Ba(ClO2)2 [Imm2] was studied in r²SCAN (remark: without LO-TO splitting), where its highest-frequency Γ mode without LO–TO splitting equals 842 cm⁻¹.